Computed values

Crystal, Symmetry, System, Functional, Remark, Result
Mo4MnB2Si, "Fmmm, no. 69", "Fe_Mo defect, 1 in 16", r2SCAN, not the ground state, DOS within ~0.4 eV of EF 0.528 states/eV per atom; spin polarisation near the Fermi level 17.11 %; total spin moment per cell 13.46 μ_B; highest spin magnetic moment among all atomic sites 2.769 μ_B
Ca2RhGeSn, C2/m, "neutral Rh vacancy, 30-atom cell", HSE06, -, DOS within ~0.4 eV of EF 0.370 states/eV per atom
Be17Hf2, "R-3m, no. 166", "V_Be[0] defect (10-fold site), 38-atom cell", r2SCAN, -, DOS within ~0.4 eV of EF 0.171 states/eV per atom
Hf2Mn3Ga, "R-3m, no. 166", "Sc_Hf defect, 1 in 8", HSE06, -, DOS within ~0.4 eV of EF 0.536 states/eV per atom